DFT results

At the DFT (r2SCAN) level, an O atom (bonded to 2 Ga and 1 Zn; 2.75 Å from the defect) at an O vacancy holding two H (charge +2; as one H on metal and a hydroxyl; the missing O was bonded to 1 Ga and 2 Zn; nearest metals Ga at 1.8 Å, Zn at 2.5 Å, Zn at 2.8 Å, In at 3.1 Å and Ga at 3.7 Å) in amorphous InGaZnO4 of low density (4.75 g/cm³) (remark: such values missed their lab check; a learned potential made the glass) shows a NQCC C_Q for ¹⁷O of 5.56 MHz and an asymmetry parameter η of the electric field gradient tensor of 0.49.